BaLi2SiS3Se (P1) by MACE-MPA-0 (machine-learned potential) => softest optical mode frequency at q = 0 (negative if unstable) 73.85 cm-1
Mg₂Au₂Ga (#71) by r2SCAN meta-GGA => lattice constant a 4.259 Å, c lattice constant 7.872 Å, ρ_calc 9.085 g/cc, mean nearest-neighbour (NN) spacing 2.680 Å, distance from magnesium to the closest atom in its first coordination shell 2.833 Å, distance from magnesium to the furthest atom in its first coordination sphere 3.633 Å
Pt2Cu7 (Immm) by DFT (PBEsol) => mean atomic volume 12.3 Å^3/atom
ordered Ti₀.₇₅Hf₀.₂₅C (#65), -2% biaxial strain in the (001) plane by HSE06 hybrid DFT => computed energy band gap 0.00 eV
C26H16O2 (P2/c) by HSE06+D3(BJ) (remark: doubtful: it includes the strain energy of another functional's geometry) => enthalpy of formation -0.05 eV/atom
Ga₂AlAs₃ (#36), Cmc21 order with 56% unlike pairs by HSE06 hybrid DFT => enthalpy of formation -0.52 eV/atom
Pd4Ag (R-3m) by PET-OMAD-S (machine-learned potential) => mean atomic volume 14.9 Å^3/atom
La4Zn2Mg (R-3m) by PET-MAD-S 1.6 (machine-learned potential) => enthalpy of formation -0.18 eV/atom